AgSn2TeS3 (R-3m), electrons by r2SCAN with spin–orbit coupling (remark: The undoped crystal's own electrons and holes change the coefficient by 10 μV/K or more up to 10¹⁹ per cm³ at 300 K, up to 10²⁰ at 600 K and up to 10²⁰ at 900 K, and the second set's often at heavier doping and lower temperature too. Those values hang on the gap, and on giving electrons and holes the same relaxation time. r2SCAN usually makes a gap too narrow. HSE06 gives these bands a gap of 0.49 eV) → highest power factor over relaxation time (300 K) 12 ×10¹⁰ W/(m K² s), highest power factor over relaxation time (600 K) 27 ×10¹⁰ W/(m K² s), highest power factor over relaxation time (900 K) 41 ×10¹⁰ W/(m K² s)